Calculated properties

rev-vdW-DF2 predicts that L12 TaIr3 (Pm-3m) (remark: without LO-TO splitting) has a highest Γ-point phonon frequency of 176 cm-1.
SevenNet-0 (machine-learned potential) gives β1-Mg3Nd an E_f of -0.10 eV per atom.
MACE-MPA-0 (machine-learned potential) predicts that hexagonal BaNi (P6_3/mmc, hexagonal) has a Hill-averaged shear modulus GH of 13.52 GPa, an E_VRH of 35.71 GPa, a C11 of 52.23 GPa, a C12 of 23.98 GPa, a C13 of 18.44 GPa and a C33 of 75.43 GPa.
LDA gives trigonal SrMgCu2Hg2 (P-3m1, trigonal) an electronic DOS in a window of about ±0.2 eV centered on the Fermi energy of 0.403 states/eV per atom, a Hill-averaged shear modulus GH of 30.01 GPa, an E_VRH of 79.70 GPa, a C11 of 156.4 GPa, a C12 of 82.43 GPa and a C13 of 46.60 GPa.
GGA-PBEsol predicts that triclinic Lu3CuO6 (P-1, triclinic) (+3% uniaxial strain along [100]) has a lowest zone-centre optic mode frequency (negative when imaginary) of 64.82 cm-1.
HISS gives orthorhombic Ga5P3Sb2 (Imm2, orthorhombic) (on the lattice of In5P3Sb2) a computed VBM–CBM gap of 0.00 eV.
MS2 predicts that cubic Be4IrAl (F-43m, cubic) has an average volume per atom of 9.4 Å³ per atom.
r²SCAN predicts that orthorhombic YScN2 (Pmmn, orthorhombic) (-0.75% biaxial strain in the (001) plane) has a longest Sc bond length in the first coordination shell of 2.350 Å and an out-of-plane strain normal to (001) of 0.365 %.